Within PBEsol, the band of the antisymmetric C-H stretch of CH3 bonded to Al (2 modes per cell) at the reacting site after the step O-SiMe3* + AlMe2(OiPr) → O-AlMe(OiPr)* + SiMe4 (earlier: SiMe3(NMe2) binds at O-H and loses NMe2 as HNMe2) on hydroxylated α-cristobalite SiO<sub>2</sub>(101) (single silanols, 4.9 OH/nm²) (1.6 nm² cell) (remark: not checked against measurements; the product may have lower forms) is found to have an infrared intensity I<sub>⊥</sub> (per cell, field perpendicular to the surface plane) of 2.9 km/mol.